formula, case, method, shortest H-Cu distance [Å], Bader charge of the H solute [e], Voronoi volume of the H solute [Å³]
interstitial H at the asymmetric 52.2° grain boundary (3 -4 0)/(2 -11 10) (Σ75) in fcc Cu, "site ranked 48 of 151 from the most stable by a learned potential, 1.04 solute atoms per nm²", r2SCAN meta-GGA, 1.78, -0.28, 6.2